Simulation summary

| compound | symmetry | case | functional | remark | result |
|---|---|---|---|---|---|
| rutile titanium dioxide | P42/mnm | copper replacing titanium (CuTi), charge -1, spin 1, about D2h symmetry, nucleus: Cu with 6 O at 1.99 Å, part of the defect and with the most spin | PBEsol on HSE06 geometries | transition-metal guests' couplings missed their lab check; the orbital term is left out, and may be large | axial ⁶³Cu hyperfine coupling b (A∥ = a + 2b) -12.1 MHz |
| isolated neutral Ca–Ga atom pair | - | lowest electronic state found, relative to the separate atoms | scalar-relativistic Hartree-Fock | not checked against measurements | interaction energy (1.1 Å apart) 70.07 eV; interaction energy (1.2 Å apart) 48.06 eV; interaction energy (1.3 Å apart) 33.38 eV; interaction energy (1.4 Å apart) 23.59 eV; interaction energy (1.5 Å apart) 16.97 eV; interaction energy (1.6 Å apart) 12.38 eV |
| isolated neutral Ne–I atom pair | - | lowest electronic state found, relative to the separate atoms | scalar-relativistic LDA | not checked against measurements | interaction energy (3 Å apart) -0.042 eV |
| the aqueous cleavage of the Ge-Ge bond of Ge(GeH3)(OH)2-GeH3 (a cluster model of germanium) by HF | - | 3 further explicit waters, etchant at 1 mol/L, associative path | r2SCAN-D4/SMD//B3LYP-D4 | this method missed its lab check | Gibbs energy of the reactant complex relative to the separated reactants (25 °C) 6.6 kJ/mol; Gibbs energy of the first intermediate relative to the separated reactants (adduct, 25 °C) 48.4 kJ/mol; Gibbs energy of the second transition state relative to the separated reactants (Ge-Ge breaks, 25 °C) 120.7 kJ/mol; Gibbs energy of the second intermediate relative to the separated reactants (with the bond broken and a new group on the center, 25 °C) 114.2 kJ/mol; Gibbs energy of the third transition state relative to the separated reactants (2 H transfers, 25 °C) 108.5 kJ/mol; Gibbs energy of the product complex relative to the separated reactants (25 °C) -1.4 kJ/mol |
| acac-covered Ir(111) | - | 1.03 nm² cell, acac: acetylacetonate | optB88-vdW//rev-vdW-DF2 | not checked against measurements | mean formation energy per adsorbate (1.0 per nm², against CH4(g), H2O(g) and H2(g)) 4.10 eV; mean formation energy per adsorbate (1.9 per nm², against CH4(g), H2O(g) and H2(g)) 4.03 eV; mean formation energy per adsorbate (2.9 per nm², against CH4(g), H2O(g) and H2(g)) 4.28 eV; mean formation energy per adsorbate (3.9 per nm², against CH4(g), H2O(g) and H2(g)) 4.42 eV |
| inward diffusion of H at the ferromagnetic Ni(111) surface | - | 2.1 H atoms/nm², from its most stable site up to 2.15 Å deep to that 2.15 to 4.3 Å deep, no tunneling | BEEF-vdW + harmonic transition-state theory on rescaled rev-vdW-DF2 geometries and vibrations | - | log10 of the rate constant in s⁻¹ (200 °C) 7.4; log10 of the rate constant in s⁻¹ (300 °C) 8.4; log10 of the rate constant in s⁻¹ (400 °C) 9.1 |
| AlCl3 on aminated m-HfO2(001) with 3.8 nm⁻² of bridging NH2 and 3.8 nm⁻² of bridging OH | - | coverage 0.95 per nm², intact | HSE06-D3//r2SCAN+rVV10 | not checked against measurements; counts from the monomer, though the vapour can be largely dimers; the surface is metastable, as it has a lower form | adsorption energy (negative if bound) -2.80 eV |
| α-AlF3(01-12) at its fivefold site | - | reaction AlH2* + F* → Al vacancy + AlH2F(g) at a top Al atom (originally bonded to 5 F), 1.92 nm² cell | HSE06-D3(BJ)//r2SCAN+rVV10 | not checked against measurements | desorption energy of the etch product 4.18 eV |